Simulation summary

- ScNiSn (Pnma), r2SCAN structure, axes b < a < c: LAK + Boltzmann transport with a constant mean free path (remark: the same calculation in r2SCAN missed its lab check; so anisotropic that a polycrystal's value can lie far from the mean) weak-field ordinary Hall coefficient at 295 K with the magnetic field along the a axis 5.63 ×10⁻¹⁰ m³/C, weak-field ordinary Hall coefficient at 295 K with the magnetic field along the b axis 1.84 ×10⁻¹⁰ m³/C, weak-field ordinary Hall constant at 295 K for a c-axis field (positive if hole-like) 3.28 ×10⁻¹⁰ m³/C, 295 K ordinary Hall coeff. (low field, avg. over directions, − for electrons, + for holes) 3.58 ×10⁻¹⁰ m³/C
- AlB2-type magnesium diboride (P6/mmm), cell and coordinates from the r²SCAN meta-GGA: r2SCAN + Boltzmann transport with a constant mean free path (remark: this method missed its lab check) weak-field ordinary Hall coefficient at 295 K with the magnetic field along the a axis 0.014 ×10⁻¹⁰ m³/C, weak-field ordinary Hall constant at 295 K for a c-axis field (positive if hole-like) 2.86 ×10⁻¹⁰ m³/C, 295 K ordinary Hall coeff. (low field, avg. over directions, − for electrons, + for holes) 0.962 ×10⁻¹⁰ m³/C
- LaPdCd (P6̄2m), cell and coordinates from the r²SCAN meta-GGA: HSE06 + Boltzmann transport with a constant relaxation time (remark: the same calculation in r2SCAN missed its lab check on Hall coefficients for a constant mean free path) weak-field ordinary Hall coefficient at 295 K with the magnetic field along the a axis -2.99 ×10⁻¹⁰ m³/C, weak-field ordinary Hall constant at 295 K for a c-axis field (positive if hole-like) -4.91 ×10⁻¹⁰ m³/C, 295 K ordinary Hall coeff. (low field, avg. over directions, − for electrons, + for holes) -3.63 ×10⁻¹⁰ m³/C
- Ca (Im-3m), r2SCAN structure: r2SCAN + Boltzmann transport with a constant mean free path (remark: this method missed its lab check; the lattice has imaginary phonons at 295 K in one or more functionals; the bands' parts of the mean Hall coefficient nearly cancel, so unequal scattering could change even its sign) low-field Hall coefficient R_0 at T = 295 K -1.30 ×10⁻¹⁰ m³/C
- AgTe₃ (Im3̄m), cell and coordinates from the r²SCAN meta-GGA: PBEsol + Boltzmann transport with a constant mean free path (remark: the same calculation in r2SCAN missed its lab check; without dispersion, so weakly bound layers or chains may lie too far apart; the lattice has imaginary phonons at 295 K in one or more functionals) low-field Hall coefficient R_0 at T = 295 K -0.732 ×10⁻¹⁰ m³/C
- RbAg5Se3 (P4/nbm), r2SCAN structure: LAK + Boltzmann transport with a constant relaxation time (remark: the same calculation in r2SCAN missed its lab check on Hall coefficients for a constant mean free path; its Fermi surface is small, so slight doping could change this greatly; a component's sign depends on the scattering that is assumed; so anisotropic that a polycrystal's value can lie far from the mean) weak-field ordinary Hall coefficient at 295 K with the magnetic field along the a axis -4120 ×10⁻¹⁰ m³/C, weak-field ordinary Hall constant at 295 K for a c-axis field (positive if hole-like) -3440 ×10⁻¹⁰ m³/C, 295 K ordinary Hall coeff. (low field, avg. over directions, − for electrons, + for holes) -3890 ×10⁻¹⁰ m³/C
- tetragonal LaC2 (I4/mmm), r2SCAN structure: HSE06 + Boltzmann transport with a constant relaxation time (remark: the same calculation in r2SCAN missed its lab check on Hall coefficients for a constant mean free path) weak-field ordinary Hall coefficient at 295 K with the magnetic field along the a axis -3.10 ×10⁻¹⁰ m³/C, weak-field ordinary Hall constant at 295 K for a c-axis field (positive if hole-like) -2.32 ×10⁻¹⁰ m³/C, 295 K ordinary Hall coeff. (low field, avg. over directions, − for electrons, + for holes) -2.84 ×10⁻¹⁰ m³/C
- Pd₅HgP (P4/mmm), cell and coordinates from the r²SCAN meta-GGA: r2SCAN + Boltzmann transport with a constant relaxation time (remark: this method missed its lab check on Hall coefficients for a constant mean free path; the mean Hall coefficient's sign depends on the scattering that is assumed) weak-field ordinary Hall coefficient at 295 K with the magnetic field along the a axis 0.352 ×10⁻¹⁰ m³/C, weak-field ordinary Hall constant at 295 K for a c-axis field (positive if hole-like) -1.57 ×10⁻¹⁰ m³/C, 295 K ordinary Hall coeff. (low field, avg. over directions, − for electrons, + for holes) -0.290 ×10⁻¹⁰ m³/C
- Nb₅Pd₄As₄ (I4/m), cell and coordinates from the r²SCAN meta-GGA: r2SCAN + Boltzmann transport with a constant relaxation time (remark: this method missed its lab check on Hall coefficients for a constant mean free path) weak-field ordinary Hall coefficient at 295 K with the magnetic field along the a axis 1.48 ×10⁻¹⁰ m³/C, weak-field ordinary Hall constant at 295 K for a c-axis field (positive if hole-like) 13.3 ×10⁻¹⁰ m³/C, 295 K ordinary Hall coeff. (low field, avg. over directions, − for electrons, + for holes) 5.41 ×10⁻¹⁰ m³/C
- delta-tantalum mononitride (Fm3̄m), cell and coordinates from the r²SCAN meta-GGA: r2SCAN + Boltzmann transport with a constant relaxation time (remark: this method missed its lab check on Hall coefficients for a constant mean free path; the lattice has imaginary phonons at 295 K in one or more functionals) low-field Hall coefficient R_0 at T = 295 K -0.555 ×10⁻¹⁰ m³/C
- NbNiP₂ (Pnma), r2SCAN-optimized geometry with lattice parameters b < a < c: r2SCAN + Boltzmann transport with a constant mean free path (remark: this method missed its lab check; the bands' parts of the mean Hall coefficient nearly cancel, so unequal scattering could change even its sign) weak-field ordinary Hall coefficient at 295 K with the magnetic field along the a axis 8.13 ×10⁻¹⁰ m³/C, weak-field ordinary Hall coefficient at 295 K with the magnetic field along the b axis 2.05 ×10⁻¹⁰ m³/C, weak-field ordinary Hall constant at 295 K for a c-axis field (positive if hole-like) 0.600 ×10⁻¹⁰ m³/C, 295 K ordinary Hall coeff. (low field, avg. over directions, − for electrons, + for holes) 3.59 ×10⁻¹⁰ m³/C
- YPd₅Al₂ (I4/mmm), cell and coordinates from the r²SCAN meta-GGA: r2SCAN + Boltzmann transport with a constant relaxation time (remark: this method missed its lab check on Hall coefficients for a constant mean free path; the mean Hall coefficient's sign depends on the scattering that is assumed; so anisotropic that a polycrystal's value can lie far from the mean) weak-field ordinary Hall coefficient at 295 K with the magnetic field along the a axis -5.59 ×10⁻¹⁰ m³/C, weak-field ordinary Hall constant at 295 K for a c-axis field (positive if hole-like) 0.786 ×10⁻¹⁰ m³/C, 295 K ordinary Hall coeff. (low field, avg. over directions, − for electrons, + for holes) -3.47 ×10⁻¹⁰ m³/C
- Li₂BaMg₂Ge₂ (R3̄m), cell and coordinates from the r²SCAN meta-GGA: PBEsol + Boltzmann transport with a constant mean free path (remark: the same calculation in r2SCAN missed its lab check) weak-field ordinary Hall coefficient at 295 K with the magnetic field along the a axis -30.6 ×10⁻¹⁰ m³/C, weak-field ordinary Hall constant at 295 K for a c-axis field (positive if hole-like) 23.8 ×10⁻¹⁰ m³/C, 295 K ordinary Hall coeff. (low field, avg. over directions, − for electrons, + for holes) -12.5 ×10⁻¹⁰ m³/C
- ScAu₂In (Fm3̄m), cell and coordinates from the r²SCAN meta-GGA: HSE06 + Boltzmann transport with a constant mean free path (remark: the same calculation in r2SCAN missed its lab check; the mean Hall coefficient's sign depends on the scattering that is assumed) low-field Hall coefficient R_0 at T = 295 K 0.859 ×10⁻¹⁰ m³/C
- NbVP (Pnma), r2SCAN-optimized geometry with lattice parameters b < a < c: LAK + Boltzmann transport with a constant mean free path (remark: the same calculation in r2SCAN missed its lab check) weak-field ordinary Hall coefficient at 295 K with the magnetic field along the a axis -2.84 ×10⁻¹⁰ m³/C, weak-field ordinary Hall coefficient at 295 K with the magnetic field along the b axis -1.03 ×10⁻¹⁰ m³/C, weak-field ordinary Hall constant at 295 K for a c-axis field (positive if hole-like) -1.12 ×10⁻¹⁰ m³/C, 295 K ordinary Hall coeff. (low field, avg. over directions, − for electrons, + for holes) -1.66 ×10⁻¹⁰ m³/C
- filled skutterudite BaPt₄Ge₁₂, cell and coordinates from the r²SCAN meta-GGA: r2SCAN + Boltzmann transport with a constant relaxation time (remark: this method missed its lab check on Hall coefficients for a constant mean free path) low-field Hall coefficient R_0 at T = 295 K 3.37 ×10⁻¹⁰ m³/C
- NaBa₂O (Cmme), relaxed using the r2SCAN functional, a the shortest axis and b the longest: r2SCAN with spin–orbit coupling + Boltzmann transport with a constant mean free path (remark: the same calculation in r2SCAN missed its lab check; without dispersion, so weakly bound layers or chains may lie too far apart) weak-field ordinary Hall coefficient at 295 K with the magnetic field along the a axis 6.03 ×10⁻¹⁰ m³/C, weak-field ordinary Hall coefficient at 295 K with the magnetic field along the b axis -5.90 ×10⁻¹⁰ m³/C, weak-field ordinary Hall constant at 295 K for a c-axis field (positive if hole-like) -5.05 ×10⁻¹⁰ m³/C, 295 K ordinary Hall coeff. (low field, avg. over directions, − for electrons, + for holes) -1.64 ×10⁻¹⁰ m³/C
- LaNiIn (P-62m), r2SCAN structure: LAK + Boltzmann transport with a constant relaxation time (remark: the same calculation in r2SCAN missed its lab check on Hall coefficients for a constant mean free path; so anisotropic that a polycrystal's value can lie far from the mean) weak-field ordinary Hall coefficient at 295 K with the magnetic field along the a axis 2.94 ×10⁻¹⁰ m³/C, weak-field ordinary Hall constant at 295 K for a c-axis field (positive if hole-like) 7.68 ×10⁻¹⁰ m³/C, 295 K ordinary Hall coeff. (low field, avg. over directions, − for electrons, + for holes) 4.52 ×10⁻¹⁰ m³/C
- LiPtGa2 (Fm-3m), r2SCAN structure: LAK + Boltzmann transport with a constant relaxation time (remark: the same calculation in r2SCAN missed its lab check on Hall coefficients for a constant mean free path) low-field Hall coefficient R_0 at T = 295 K 1.57 ×10⁻¹⁰ m³/C
- MoB (I41/amd), r2SCAN structure: HSE06 + Boltzmann transport with a constant mean free path (remark: the same calculation in r2SCAN missed its lab check) weak-field ordinary Hall coefficient at 295 K with the magnetic field along the a axis -1.11 ×10⁻¹⁰ m³/C, weak-field ordinary Hall constant at 295 K for a c-axis field (positive if hole-like) -0.596 ×10⁻¹⁰ m³/C, 295 K ordinary Hall coeff. (low field, avg. over directions, − for electrons, + for holes) -0.938 ×10⁻¹⁰ m³/C
- L21 YAu₂In, cell and coordinates from the r²SCAN meta-GGA: LAK + Boltzmann transport with a constant mean free path (remark: the same calculation in r2SCAN missed its lab check; the mean Hall coefficient's sign depends on the scattering that is assumed) low-field Hall coefficient R_0 at T = 295 K 1.22 ×10⁻¹⁰ m³/C
- ZrNiP₂ (P4/nmm), cell and coordinates from the r²SCAN meta-GGA: PBEsol + Boltzmann transport with a constant mean free path (remark: the same calculation in r2SCAN missed its lab check; a component's sign depends on the scattering that is assumed; so anisotropic that a polycrystal's value can lie far from the mean) weak-field ordinary Hall coefficient at 295 K with the magnetic field along the a axis -0.802 ×10⁻¹⁰ m³/C, weak-field ordinary Hall constant at 295 K for a c-axis field (positive if hole-like) -3.87 ×10⁻¹⁰ m³/C, 295 K ordinary Hall coeff. (low field, avg. over directions, − for electrons, + for holes) -1.82 ×10⁻¹⁰ m³/C
- LuPt2Si2 (I4/mmm), r2SCAN structure: PBEsol + Boltzmann transport with a constant relaxation time (remark: the same calculation in r2SCAN missed its lab check on Hall coefficients for a constant mean free path; a component's sign depends on the scattering that is assumed) weak-field ordinary Hall coefficient at 295 K with the magnetic field along the a axis 1.84 ×10⁻¹⁰ m³/C, weak-field ordinary Hall constant at 295 K for a c-axis field (positive if hole-like) -0.562 ×10⁻¹⁰ m³/C, 295 K ordinary Hall coeff. (low field, avg. over directions, − for electrons, + for holes) 1.04 ×10⁻¹⁰ m³/C
- YMgAl (P6̄2m), cell and coordinates from the r²SCAN meta-GGA: PBEsol + Boltzmann transport with a constant relaxation time (remark: the same calculation in r2SCAN missed its lab check on Hall coefficients for a constant mean free path; the mean Hall coefficient's sign depends on the scattering that is assumed; so anisotropic that a polycrystal's value can lie far from the mean) weak-field ordinary Hall coefficient at 295 K with the magnetic field along the a axis -19.4 ×10⁻¹⁰ m³/C, weak-field ordinary Hall constant at 295 K for a c-axis field (positive if hole-like) 19.4 ×10⁻¹⁰ m³/C, 295 K ordinary Hall coeff. (low field, avg. over directions, − for electrons, + for holes) -6.49 ×10⁻¹⁰ m³/C